Simulation summary

r2SCAN ΔSCF on r2SCAN+rVV10 geometries gives a surface Co atom (bonded to 9 Co, and to C of the adsorbate; 0.1 Å above the adsorbate-free surface's top heavy atom; one of 3 alike) beside reacted SiMe3(NHSiMe3) (split into C5H16NSi2 (on Co) and CH3 (on Co)) on adsorbate-free Co (0001) facet (surface concentration Γ = 0.68 nm⁻²) (remark: its lab check passed, but had no case like this; its calibration, in a metal, may not carry over; other products may be lower; about the mean of a spin-split line) a Co 2p3/2 core-level binding energy relative to E$_{F}$ (calibrated against one experimental peak) of 778.32 eV.
RPBE ΔSCF on r2SCAN+rVV10 geometries predicts that a Co atom (in C5H5Co; bonded to 5 C, and to 4 Al of the surface) of the adsorbed product of the step Co(C5H5)(CO)* → Co(C5H5)* + CO* (earlier: CoCp(CO)2 dissociates at its bond to CO) on adsorbate-free Al (111) facet (surface concentration Γ = 0.91 nm⁻²) (remark: its lab check passed, but had no case like this; its calibration, in a metal, may not carry over; the product may have lower forms; less sure for a transition metal in a compound) has a Co 2p3/2 core-level binding energy relative to E$_{F}$ (calibrated against one experimental peak) of 778.55 eV.